First-principles data

Task: estimate the DFT (r2SCAN) result for a (111)-oriented surface of BeRuFe3V2Si in #25 (spin polarization neglected).
Answer: surface energy 3.43 J/m2

Q: What does DFT (r2SCAN) give for a (001)-oriented surface of AlMnTa in #74?
A: The surface energy is 2.72 J/m2.

Q: What does DFT (r2SCAN) give for a (010)-oriented surface of Pt2Ni13 in #2?
A: The surface energy is 2.09 J/m2.

Q: What does r2SCAN+rVV10 give for a (111)-oriented surface of CdNa4O3 in #14?
A: The surface energy is 0.74 J/m2.

Q: What does DFT (r2SCAN) give for a (112)-oriented surface of FeMn3Sc2 in #63?
A: The surface energy is 1.77 J/m2.

Q: What does DFT (r2SCAN) give for a (11-20)-oriented surface of Al3Ni2Th in #191 (spin polarization neglected)?
A: The surface energy is 1.78 J/m2.

Q: What does DFT (r2SCAN) give for a (111)-oriented surface of Heusler Co2MnTi?
A: The surface energy is 2.71 J/m2.

Task: estimate the DFT (r2SCAN) result for a (130)-oriented surface of Cs2SiSb2 in #72.
Answer: surface energy 0.14 J/m2

Q: What does DFT (r2SCAN) give for a (110)-oriented surface of B1 LiBr?
A: The surface energy is 0.24 J/m2.

Q: What does DFT (r2SCAN) give for a (110)-oriented surface of ReBaO3 in #221 (remark: may be polar)?
A: The surface energy is 1.80 J/m2.

Q: What does DFT (r2SCAN) give for a (11-20)-oriented surface of SiSe2O6 in #186?
A: The surface energy is 0.30 J/m2.

Q: What does DFT (r2SCAN) give for a (001)-oriented surface of Ti2Hf2C3 in #12?
A: The surface energy is 2.27 J/m2.

Q: What does DFT (r2SCAN) give for the (10-11) surface of HfFeP in P-62m?
A: The surface energy is 2.16 J/m2.

Q: What does DFT (r2SCAN) give for a (111)-oriented surface of PaLaBa2O6 in #225 (remark: perhaps lowered by a distortion)?
A: The surface energy is 0.81 J/m2.

Q: What does DFT (r2SCAN) give for the (11-20) surface of VCrAl in P3m1?
A: The surface energy is 1.99 J/m2.

Task: estimate the r2SCAN+rVV10 result for the (40-1) surface of Tc2SBr2Cl4 in C2/m.
Answer: surface energy 0.17 J/m2